La0.875Y0.125ScO3 (Pnma, orthorhombic), disordered solid solution / r2SCAN meta-GGA / cell volume per atom 13.2 Å^3/atom
LaZnPO (P4/nmm, tetragonal), hydrogen in an interstitial position (H_i) / r2SCAN with HSE06 band edges / (1-/1+) defect level above the top of the valence band 1.29 eV / (1-/1+) defect level below the bottom of the conduction band 0.14 eV